We ran DFT-PBEsol on monoclinic ordered Ta0.5Nb0.5W (P2/m, No. 10) (-1% (001) biaxial strain) and found that its mean atomic volume is 16.3 Å³/atom.

We ran DFT-PBEsol on Ag2NiSn (P4/nmm) (-4.5% biaxial strain in the (001) plane) and found that its mean atomic volume is 15.9 Å³/atom.

We ran DFT-PBEsol on trigonal MgZn5S6 (P3m1, No. 156) and found that its mean atomic volume is 19.7 Å³/atom.

When monoclinic ordered InP0.2As0.8 (Cm, No. 8) (-4.5% (001) biaxial strain) is calculated with PET-OMat-S (machine-learned potential), the mean atomic volume is 27.5 Å³/atom.